DFT results

complex of one oxygen vacancy and 2 fluorine atoms near the a-Al2O3/a-InGaZn4O7 interface, in the amorphous Al2O3, 1.9 Å away from interface 1; HSE (remark: one site in one model; shallow levels aren't counted); energetically favored charge state with the Fermi level at the top of the valence band of amorphous InGaZn4O7 2 e; most stable charge state when EF lies at the CBM of a-InGaZn4O7 0.00 e